Relaxed structures from a DFT study of these cases:
- a 2-atom Nb cluster on a free monolayer of MoS2, with one top S in 16 missing
- a single Nb adatom on a free monolayer of MoS2, with one top S in 16 missing
- a 3-atom Nb cluster on a free monolayer of MoS2, with one top S in 16 missing
- a 4-atom Nb cluster on a free monolayer of MoS2, with one top S in 16 missing
- a 5-atom Nb cluster on a free monolayer of MoS2, with one top S in 16 missing
- a 6-atom Nb cluster on a free monolayer of MoS2, with one top S in 16 missing

They can include metastable forms and reference structures, such as a clean host or a free molecule. Learned potentials proposed many of the starting structures, and made any amorphous part.

A slab (Mo16Nb6S31), relaxed in r2SCAN+rVV10 with the first atom held:
53
Lattice="12.6927 0 0 -6.3464 10.9922 0 0 0 21.7" pbc="T T F"
S 1.587 0.916 2.052
S 3.203 3.66 1.944
S 4.708 6.408 1.863
S 8.065 6.432 1.903
S 4.811 0.908 2.023
S 7.976 0.931 2.039
S 11.142 0.95 2.02
S 6.376 3.648 1.951
S 0.027 3.732 1.979
S 9.571 3.698 2.008
S 1.583 6.479 1.976
S 3.202 9.218 2.015
S 6.396 9.208 1.971
S -1.546 6.444 2.054
S -3.153 9.203 2.077
S 0.022 9.202 2.069
Mo 6.369 7.284 3.327
Mo 0.004 1.931 3.516
Mo 3.238 1.858 3.549
Mo 1.662 4.639 3.514
Mo 4.789 4.602 3.483
Mo 7.918 4.624 3.505
Mo 3.204 7.356 3.506
Mo 6.38 1.867 3.576
Mo 9.554 1.892 3.554
Mo -1.542 4.584 3.565
Mo -3.148 7.363 3.585
Mo 0.044 7.36 3.603
Mo -4.785 10.056 3.624
Mo -1.566 10.115 3.631
Mo 1.631 10.101 3.611
Mo 4.844 10.053 3.561
S 4.827 6.48 5.011
S 11.16 0.919 5.11
S 3.244 3.715 5.069
S 6.346 3.724 5.078
S 1.662 6.442 5.105
S 7.887 6.488 5.058
S 7.976 0.948 5.185
S 1.676 1.002 5.178
S 4.795 0.971 5.153
S 0.179 3.793 5.194
S 9.384 3.784 5.238
S -1.559 6.425 5.182
S 3.287 9.141 5.164
S -3.23 9.192 5.227
S 0.04 9.19 5.172
Nb 6.396 8.546 5.691
Nb -0.097 1.917 6.684
Nb 9.828 1.975 6.72
Nb -1.562 4.298 6.719
Nb 4.882 10.289 6.768
Nb -5.123 10.368 6.848

A slab (Mo16Nb6S31), relaxed in r2SCAN+rVV10 with the first atom held:
53
Lattice="12.6927 0 0 -6.3464 10.9922 0 0 0 21.7" pbc="T T F"
S 1.587 0.916 2.052
S 11.031 0.925 2.119
S 6.329 8.981 2.056
S 3.038 9.077 2.062
S 4.793 0.782 2.221
S -0.151 3.618 2.219
S 3.181 3.601 2.163
S 1.465 6.287 2.186
S 4.823 6.283 2.171
S -3.095 8.907 2.173
S 7.908 0.773 2.301
S 6.367 3.564 2.322
S -0.038 8.979 2.327
S 9.425 3.538 2.4
S -1.624 6.259 2.396
S 7.885 6.296 2.402
Mo 3.186 7.225 3.545
Mo -4.733 9.995 3.478
Mo 4.709 9.997 3.468
Mo -0.03 1.725 3.653
Mo 3.183 1.77 3.7
Mo 1.546 4.429 3.698
Mo 6.316 1.707 3.843
Mo 4.733 4.479 3.791
Mo 6.226 7.347 3.82
Mo 1.568 9.891 3.817
Mo -1.662 9.96 3.807
Mo 9.498 1.597 3.867
Mo -1.657 4.418 3.919
Mo -3.219 7.222 3.903
Mo 0.033 7.154 3.914
Mo 7.851 4.47 3.963
S 1.564 0.814 5.127
S 4.68 0.824 5.332
S 3.1 3.589 5.337
S -3.38 9.113 5.319
S 7.87 0.709 5.397
S -0.01 3.425 5.379
S 6.243 3.533 5.434
S -0.096 9.063 5.386
S 9.467 3.446 5.461
S -1.585 6.262 5.466
S 4.611 6.306 5.458
S 7.739 6.471 5.51
S 10.742 0.128 5.644
Nb 3.764 8.716 5.718
Nb 6.543 9.698 5.694
Nb 2.19 6.033 5.804
Nb -0.07 1.089 6.763
Nb 1.466 8.115 6.885
Nb 5.899 7.658 7.04
S 3.583 7.993 8.12
S 6.621 10.119 8.159

A slab (Mo16Nb6S31, net moment 2 μB), relaxed in r2SCAN+rVV10 with the first atom held:
53
Lattice="12.6927 0 0 -6.3464 10.9922 0 0 0 21.7" pbc="T T F"
S 1.587 0.916 2.052
S 11.101 0.877 2.034
S 3.09 9.025 2.03
S 6.324 9.075 2.024
S 7.885 0.828 2.111
S -1.558 6.299 2.138
S 1.599 6.294 2.113
S -3.146 9.005 2.114
S -0.031 9.085 2.123
S 4.745 0.834 2.151
S -0.013 3.603 2.156
S 3.196 3.592 2.167
S 6.329 3.586 2.169
S 9.516 3.576 2.155
S 4.789 6.338 2.17
S 7.922 6.34 2.179
Mo -4.793 10.041 3.513
Mo 4.696 9.983 3.496
Mo -0.016 1.729 3.643
Mo 3.162 1.743 3.702
Mo 6.337 1.736 3.714
Mo 9.5 1.681 3.651
Mo -1.604 4.508 3.705
Mo 1.594 4.503 3.705
Mo 4.762 4.509 3.739
Mo 7.925 4.476 3.692
Mo -3.132 7.18 3.687
Mo 0.04 7.251 3.673
Mo 3.161 7.256 3.66
Mo 6.346 7.376 3.704
Mo -1.6 9.989 3.701
Mo 1.576 9.979 3.663
S 1.516 0.747 5.23
S 11.125 0.734 5.208
S 7.927 0.788 5.236
S 1.613 6.34 5.244
S -3.335 9.103 5.213
S 0.003 9.08 5.239
S 3.25 9.078 5.189
S 4.74 0.814 5.261
S 9.492 3.384 5.346
S -0.013 3.547 5.261
S 3.163 3.574 5.274
S 6.332 3.572 5.313
S 4.756 6.429 5.288
S 7.889 6.35 5.258
S -1.428 6.396 5.368
Nb 6.303 9.685 5.716
Nb -1.849 4.577 6.826
Nb 8.215 4.653 6.882
Nb -3.185 6.978 6.873
Nb 6.555 7.346 6.894
Nb -4.533 9.216 7.38

A slab (Mo16Nb6S31, net moment 2 μB), relaxed in r2SCAN+rVV10 with the first atom held:
53
Lattice="12.6927 0 0 -6.3464 10.9922 0 0 0 21.7" pbc="T T F"
S 1.587 0.916 2.052
S 4.66 6.406 1.929
S 8.015 6.381 1.888
S 7.921 0.877 2.049
S 6.352 3.623 1.976
S 9.525 3.636 1.974
S 0.007 3.696 2.019
S 3.158 3.67 2.032
S -1.552 6.448 2.007
S -3.175 9.193 2.047
S 6.329 9.182 1.995
S 4.756 0.898 2.059
S 11.141 0.89 2.078
S 1.579 6.413 2.083
S 0.011 9.172 2.092
S 3.181 9.174 2.096
Mo 6.359 7.259 3.35
Mo -1.631 4.612 3.547
Mo 4.809 4.594 3.528
Mo 7.935 4.579 3.51
Mo -3.178 7.325 3.533
Mo 6.349 1.839 3.597
Mo 9.492 1.837 3.569
Mo 0.034 1.891 3.556
Mo 3.185 1.856 3.576
Mo 1.583 4.56 3.594
Mo -0.012 7.334 3.627
Mo 3.18 7.341 3.61
Mo -4.819 10.028 3.593
Mo 4.81 10.022 3.646
Mo -1.594 10.074 3.632
Mo 1.598 10.083 3.657
S 7.892 6.461 5.042
S 1.6 0.886 5.146
S 6.378 3.694 5.102
S 9.48 3.689 5.097
S -1.634 6.42 5.128
S 4.838 6.459 5.08
S 4.763 0.915 5.209
S 7.936 0.943 5.173
S 11.068 0.977 5.179
S -0.141 3.757 5.223
S 1.592 6.405 5.207
S -3.253 9.113 5.187
S -0.007 9.159 5.199
S 3.342 3.753 5.253
S 3.26 9.164 5.254
Nb 6.288 8.527 5.718
Nb 0.152 1.871 6.716
Nb 2.916 1.954 6.747
Nb 1.598 4.26 6.741
Nb -4.875 10.251 6.806
Nb 5.159 10.368 6.896

A slab (Mo16Nb6S31), relaxed in r2SCAN+rVV10 with the first atom held:
53
Lattice="12.6927 0 0 -6.3464 10.9922 0 0 0 21.7" pbc="T T F"
S 1.587 0.916 2.052
S 4.709 6.416 1.904
S 8.04 6.416 1.904
S 4.794 0.915 1.974
S 7.954 0.915 1.974
S 0.027 3.651 2.046
S 3.182 3.689 1.972
S 6.374 3.68 1.952
S 9.566 3.689 1.972
S -1.544 6.424 2.012
S 1.599 6.424 2.012
S -3.177 9.197 2.035
S 0.027 9.17 2.019
S 3.232 9.197 2.035
S 6.374 9.197 2.01
S 11.161 0.916 2.052
Mo 6.374 7.269 3.367
Mo 3.243 1.867 3.524
Mo 6.374 1.853 3.527
Mo 9.506 1.866 3.524
Mo 4.789 4.607 3.506
Mo 7.959 4.607 3.507
Mo -3.15 7.346 3.543
Mo 3.204 7.346 3.543
Mo 0.027 1.828 3.607
Mo -1.573 4.591 3.57
Mo 1.628 4.591 3.569
Mo 0.028 7.343 3.576
Mo -4.786 10.074 3.604
Mo -1.56 10.108 3.562
Mo 1.615 10.108 3.562
Mo 4.841 10.074 3.604
S 4.808 0.949 5.101
S 7.94 0.949 5.101
S 3.242 3.693 5.093
S 6.374 3.699 5.062
S 9.506 3.693 5.093
S -1.573 6.43 5.114
S 1.628 6.43 5.114
S 4.823 6.474 5.061
S 7.925 6.474 5.061
S 0.027 9.187 5.122
S 1.742 0.975 5.181
S 11.006 0.975 5.182
S 0.028 3.682 5.162
S -3.192 9.172 5.152
S 3.247 9.172 5.152
Nb 6.374 8.368 5.888
Nb 0.028 1.532 6.836
Nb -4.821 10.279 6.849
Nb 4.875 10.277 6.849
Nb 6.373 8.933 8.678
Nb 0.027 0.215 9.05

A slab (Mo16Nb6S31), relaxed in r2SCAN+rVV10 with the first atom held:
53
Lattice="12.6927 0 0 -6.3464 10.9922 0 0 0 21.7" pbc="T T F"
S 1.587 0.916 2.052
S 6.379 9.025 2.041
S 3.076 9.152 2.038
S 11.071 0.966 2.137
S 3.211 3.625 2.094
S 4.865 6.332 2.107
S 1.499 6.37 2.13
S 4.808 0.819 2.212
S -0.119 3.692 2.151
S -3.092 8.989 2.186
S 7.949 0.822 2.293
S 6.419 3.584 2.264
S -0.014 9.066 2.319
S 9.475 3.575 2.364
S -1.594 6.348 2.353
S 7.931 6.342 2.356
Mo 3.224 7.287 3.488
Mo -4.747 10.007 3.529
Mo 4.763 10.004 3.461
Mo -0.005 1.839 3.622
Mo 1.59 4.502 3.62
Mo 3.185 1.815 3.666
Mo 4.771 4.509 3.706
Mo 6.341 1.753 3.819
Mo 6.273 7.383 3.778
Mo 1.612 9.941 3.807
Mo -1.653 10.021 3.814
Mo 9.536 1.663 3.867
Mo -1.614 4.507 3.864
Mo 7.891 4.51 3.907
Mo 0.069 7.226 3.878
Mo -3.195 7.282 3.878
S 1.546 0.874 5.116
S 4.688 0.894 5.314
S 0.059 3.604 5.318
S 3.136 3.643 5.263
S 4.618 6.327 5.322
S -3.382 9.148 5.346
S 7.903 0.771 5.384
S 9.515 3.527 5.427
S 6.271 3.593 5.378
S -1.549 6.336 5.426
S -0.061 9.119 5.371
S 7.777 6.478 5.459
S 10.796 0.119 5.585
Nb 3.858 8.742 5.713
Nb 2.222 6.091 5.76
Nb 6.643 9.695 5.864
Nb -0.162 1.378 6.624
Nb 1.522 8.177 6.847
Nb 5.896 7.486 6.946
S 3.655 7.884 8.08
S -5.892 10.776 8.175

A slab (Mo16Nb6S31, net moment 1.7 μB), relaxed in PBEsol with the first atom held:
53
Lattice="12.6927 0 0 -6.3464 10.9922 0 0 0 21.7" pbc="T T F"
S 1.587 0.916 2.052
S 11.103 0.864 2.035
S 3.081 9.009 2.027
S 6.32 9.061 2.014
S 7.881 0.807 2.113
S -1.56 6.275 2.134
S 1.6 6.274 2.11
S -3.138 8.991 2.112
S -0.034 9.075 2.122
S 4.743 0.821 2.158
S -0.021 3.589 2.167
S 3.198 3.576 2.175
S 6.329 3.573 2.178
S 9.519 3.553 2.152
S 4.787 6.315 2.166
S 7.924 6.325 2.176
Mo -4.787 10.03 3.488
Mo 4.69 9.966 3.481
Mo -0.016 1.714 3.644
Mo 9.499 1.657 3.644
Mo 3.161 7.239 3.648
Mo 3.157 1.729 3.701
Mo 6.338 1.72 3.71
Mo -1.616 4.488 3.704
Mo 1.592 4.487 3.7
Mo 4.761 4.497 3.74
Mo 7.94 4.457 3.687
Mo -3.125 7.17 3.678
Mo 0.044 7.235 3.656
Mo 6.335 7.362 3.685
Mo -1.601 9.974 3.698
Mo 1.574 9.959 3.658
S 1.511 0.71 5.215
S 11.127 0.707 5.192
S 7.927 0.768 5.224
S 1.61 6.326 5.224
S 7.887 6.343 5.207
S -3.348 9.091 5.193
S 0.002 9.056 5.222
S 3.256 9.057 5.17
S 4.741 0.801 5.25
S 9.492 3.349 5.323
S -0.022 3.537 5.257
S 3.158 3.558 5.265
S 6.346 3.563 5.296
S -1.423 6.385 5.33
S 4.757 6.425 5.276
Nb 6.307 9.671 5.68
Nb -1.864 4.57 6.769
Nb 8.213 4.657 6.816
Nb -3.196 6.971 6.81
Nb 6.565 7.326 6.838
Nb -4.535 9.191 7.335

A slab (Mo16Nb6S31, net moment 1.9 μB), relaxed in rev-vdW-DF2 with the first atom held:
53
Lattice="12.6927 0 0 -6.3464 10.9922 0 0 0 21.7" pbc="T T F"
S 1.587 0.916 2.052
S 11.098 0.872 2.032
S 3.09 9.026 2.026
S 6.324 9.073 2.024
S 7.885 0.825 2.11
S -1.564 6.295 2.14
S 1.596 6.291 2.11
S -3.147 9.005 2.12
S -0.034 9.085 2.121
S 4.742 0.834 2.155
S -0.023 3.605 2.163
S 3.194 3.589 2.168
S 6.334 3.588 2.177
S 9.515 3.575 2.157
S 4.79 6.333 2.166
S 7.924 6.34 2.188
Mo -4.794 10.042 3.527
Mo 4.696 9.978 3.509
Mo -0.018 1.726 3.654
Mo 3.157 1.742 3.716
Mo 6.338 1.733 3.726
Mo 9.501 1.674 3.663
Mo -1.615 4.506 3.725
Mo 1.592 4.499 3.718
Mo 7.938 4.474 3.715
Mo -3.126 7.182 3.708
Mo 0.041 7.25 3.681
Mo 3.161 7.254 3.666
Mo 6.333 7.375 3.717
Mo -1.601 9.987 3.715
Mo 1.577 9.974 3.672
Mo 4.758 4.508 3.753
S 11.126 0.731 5.233
S -3.34 9.106 5.243
S 3.252 9.071 5.212
S 1.511 0.745 5.257
S 4.741 0.814 5.287
S 7.926 0.78 5.259
S -0.013 3.541 5.297
S 3.159 3.57 5.303
S 6.332 3.57 5.335
S 1.613 6.34 5.263
S 4.746 6.424 5.316
S 7.886 6.357 5.268
S 0.006 9.076 5.262
S 9.493 3.366 5.374
S -1.421 6.393 5.382
Nb 6.3 9.68 5.74
Nb -1.85 4.57 6.854
Nb 8.213 4.662 6.905
Nb -3.188 6.98 6.897
Nb 6.55 7.338 6.924
Nb -4.541 9.211 7.421

A slab (Mo16Nb6S31), relaxed in PBEsol with the first atom held:
53
Lattice="12.6927 0 0 -6.3464 10.9922 0 0 0 21.7" pbc="T T F"
S 1.587 0.916 2.052
S 4.705 6.418 1.899
S 8.05 6.418 1.899
S 4.8 0.918 1.967
S 7.955 0.918 1.967
S 0.031 3.65 2.049
S 3.184 3.699 1.97
S 6.378 3.688 1.952
S 9.571 3.699 1.969
S -1.539 6.425 2.011
S 1.601 6.425 2.011
S -3.173 9.201 2.031
S 0.031 9.173 2.016
S 3.235 9.201 2.031
S 6.378 9.203 2.006
S 11.168 0.916 2.051
Mo 6.378 7.269 3.348
Mo 3.249 1.873 3.508
Mo 6.377 1.859 3.514
Mo 9.506 1.873 3.508
Mo 4.792 4.615 3.498
Mo 7.963 4.615 3.498
Mo -3.143 7.352 3.533
Mo 3.206 7.352 3.533
Mo 0.031 1.832 3.607
Mo -1.567 4.593 3.563
Mo 1.63 4.593 3.563
Mo 0.031 7.347 3.566
Mo -4.775 10.071 3.592
Mo -1.556 10.113 3.551
Mo 1.618 10.113 3.551
Mo 4.838 10.072 3.592
S 6.378 3.704 5.044
S 4.829 6.488 5.044
S 7.926 6.488 5.044
S 4.811 0.956 5.079
S 7.945 0.955 5.079
S 3.247 3.694 5.074
S 9.508 3.694 5.074
S -1.569 6.434 5.097
S 1.631 6.434 5.097
S -3.187 9.175 5.134
S 0.031 9.193 5.102
S 3.25 9.175 5.134
S 1.759 0.976 5.152
S 10.996 0.976 5.152
S 0.031 3.683 5.15
Nb 6.377 8.361 5.839
Nb 0.031 1.535 6.758
Nb -4.815 10.274 6.795
Nb 4.878 10.274 6.795
Nb 6.379 8.945 8.581
Nb 0.031 0.238 8.944

A slab (Mo16Nb6S31), relaxed in rev-vdW-DF2 with the first atom held:
53
Lattice="12.6927 0 0 -6.3464 10.9922 0 0 0 21.7" pbc="T T F"
S 1.587 0.916 2.052
S 4.711 6.422 1.9
S 8.04 6.422 1.9
S 4.797 0.923 1.969
S 7.955 0.923 1.969
S 0.029 3.655 2.042
S 3.184 3.696 1.969
S 6.376 3.688 1.951
S 9.567 3.696 1.969
S -1.542 6.429 2.009
S 1.6 6.429 2.008
S -3.175 9.203 2.03
S 0.029 9.176 2.014
S 3.234 9.203 2.03
S 6.375 9.2 2.006
S 11.164 0.916 2.053
Mo 6.375 7.276 3.378
Mo 3.245 1.872 3.53
Mo 6.376 1.861 3.535
Mo 9.507 1.872 3.531
Mo 4.79 4.615 3.516
Mo 7.961 4.615 3.516
Mo -3.147 7.353 3.55
Mo 3.206 7.353 3.55
Mo 0.029 1.837 3.622
Mo -1.569 4.596 3.578
Mo 1.628 4.596 3.578
Mo 0.029 7.349 3.583
Mo -4.782 10.07 3.615
Mo -1.558 10.116 3.569
Mo 1.616 10.116 3.569
Mo 4.841 10.07 3.616
S 4.809 0.956 5.12
S 7.943 0.956 5.121
S 3.243 3.698 5.113
S 6.376 3.706 5.084
S 9.508 3.698 5.113
S -1.571 6.436 5.134
S 1.629 6.436 5.134
S 4.821 6.483 5.088
S 7.93 6.483 5.088
S 0.029 9.194 5.14
S 1.744 0.977 5.189
S 11.008 0.977 5.19
S 0.03 3.693 5.184
S -3.182 9.176 5.173
S 3.241 9.175 5.173
Nb 6.375 8.373 5.894
Nb 0.029 1.534 6.866
Nb -4.812 10.278 6.873
Nb 4.869 10.278 6.873
Nb 6.377 8.919 8.659
Nb 0.028 0.232 9.053
